Simulation summary

formula	space group	system	method	nearest-neighbor Ru-O distance (charge state -1) [Å]	displacement of Ru from the lattice site in charge state -1 [Å]
Zn2SnO4	P4122	Ru on Sn's site	DD-RSH-CAM	2.02	0.04